First-principles data

hybrid DFT (HSE06) gives LuAlO3 (Imma) a calculated bandgap energy of 6.29 eV.
hybrid DFT (HSE06) predicts that BiTaS4 (C2/m) has a calculated bandgap energy of 0.00 eV.
DFT (r2SCAN) gives ZrRhBi (F-43m) a calculated bandgap energy of 1.14 eV.
hybrid DFT (HSE06) gives PdPtGe (P-62m) a calculated bandgap energy of 0.00 eV.
hybrid DFT (HSE06) predicts that PbB2S4 (Cccm) has a calculated bandgap energy of 2.81 eV.
r2SCAN+rVV10 gives C10H15N3O8 (P1) a calculated bandgap energy of 4.68 eV.
DFT (r2SCAN) predicts that ZrFeRu2C (P4/mmm) has a calculated bandgap energy of 0.00 eV.
hybrid DFT (HSE06) predicts that SrYBO4 (P2_1/m) has a calculated bandgap energy of 6.13 eV.
hybrid DFT (HSE06) predicts that SrCaFeO4 (I4mm) has a calculated bandgap energy of 0.00 eV.
r2SCAN+U predicts that LiCu2BP2O8(OH)2 (P2_12_12_1) has a calculated bandgap energy of 2.51 eV.
hybrid DFT (HSE06) gives KUVCl6 (P-31c) a calculated bandgap energy of 3.25 eV.
DFT (r2SCAN) gives Fr3Na(O2)4 (I-42m) a calculated bandgap energy of 0.77 eV.
hybrid DFT (HSE06) gives Ba3SeS2 (P-3m1) a calculated bandgap energy of 2.94 eV.
hybrid DFT (HSE06) predicts that Bi3In4S10 (P-1) has a calculated bandgap energy of 1.58 eV.
hybrid DFT (HSE06) gives CuCo4GaSe8 (F-43m) a calculated bandgap energy of 0.95 eV.
hybrid DFT (HSE06) predicts that Si6O7Cl10 (P21/m) has a calculated bandgap energy of 7.07 eV.